Computed values

At the r²SCAN level, LiLu2AgMg8S12 (C2) (temperature: 450) shows a phonon thermal conductivity κph in the direction where it is highest, from the Boltzmann equation with r2SCAN at 450 K of 1.15 W m⁻¹ K⁻¹, a mean κ_lat at 450 K with no phonon–isotope scattering (r2SCAN phonon BTE) of 1.13 W m⁻¹ K⁻¹, a r2SCAN BTE 4ph share of heat-carrying phonon scattering at T = 450 K of 17.0 %, a cutoff MFP giving half of the total lattice thermal conductivity at 450 K by the BTE with the r2SCAN meta-GGA of 10.2 nm, a r2SCAN phonon thermal conductivity in the a direction at 450 K from Boltzmann transport theory of 1.15 W m⁻¹ K⁻¹ and a κL along b at 450 K (r2SCAN, phonon BTE) of 1.15 W m⁻¹ K⁻¹.